Computed values

r²SCAN+rVV10 predicts that hexagonal Cu2 Pt3 Sr1 (P6/mmm) has an elongation of the equilibrium shape of 1.08, a flatness of the equilibrium shape of 1, a share of the equilibrium shape on its main form of face of 23 %, a mean surface energy of the equilibrium shape of 1.846 J/m², a formation energy of a 5 nm particle of -0.317 eV per atom and a sphericity of the equilibrium shape of 0.98.
r²SCAN+rVV10 predicts that Y6BiS4 (Cmcm) has an elongation of the equilibrium shape of 1.12, a flatness of the equilibrium shape of 1.056, a share of the equilibrium shape on its main form of face of 47 %, a mean surface energy of the equilibrium shape of 0.99 J/m², a formation energy of a 5 nm particle of -1.692 eV per atom and a sphericity of the equilibrium shape of 0.89.
DFT-r2SCAN gives tetragonal Ba2 Nb4 O9 Ta1 (P4/mmm) an elongation of the equilibrium shape of 1, a flatness of the equilibrium shape of 1.17, a share of the equilibrium shape on its main form of face of 35 %, a mean surface energy of the equilibrium shape of 1.36 J/m², a formation energy of a 5 nm particle of -2.690 eV per atom and a sphericity of the equilibrium shape of 0.89.
DFT-r2SCAN gives Sc2AlN (C2/c) an elongation of the equilibrium shape of 1.23, a flatness of the equilibrium shape of 1.06, a share of the equilibrium shape on its main form of face of 34 %, a mean surface energy of the equilibrium shape of 1.499 J/m², a formation energy of a 5 nm particle of -1.048 eV per atom and a sphericity of the equilibrium shape of 0.93.
r²SCAN+rVV10 gives LaCuO3 (R-3c) an elongation of the equilibrium shape of 1, a flatness of the equilibrium shape of 1.004, a share of the equilibrium shape on its main form of face of 45 %, a mean surface energy of the equilibrium shape of 1.48 J/m², a formation energy of a 5 nm particle of -2.203 eV per atom and a sphericity of the equilibrium shape of 0.92.
DFT-r2SCAN predicts that monoclinic S5 Sb1 Sc6 (C2/m) has an elongation of the equilibrium shape of 1, a flatness of the equilibrium shape of 1.006, a share of the equilibrium shape on its main form of face of 67 %, a mean surface energy of the equilibrium shape of 0.53 J/m², a formation energy of a 5 nm particle of -1.799 eV per atom and a sphericity of the equilibrium shape of 0.81.
DFT-r2SCAN gives orthorhombic Gd1 Ru2 Si1 (Cmcm) an elongation of the equilibrium shape of 1.18, a flatness of the equilibrium shape of 1.03, a mean surface energy of the equilibrium shape of 1.84 J/m² and a formation energy of a 5 nm particle of -0.383 eV per atom.
r²SCAN+rVV10 gives thiospinel nickel cobalt sulphide (remark: with most of the surface rearranged) an elongation of the equilibrium shape of 1, a flatness of the equilibrium shape of 1, a share of the equilibrium shape on its main form of face of 53 %, a mean surface energy of the equilibrium shape of 1.183 J/m², a formation energy of a 5 nm particle of -0.431 eV per atom and a sphericity of the equilibrium shape of 0.94.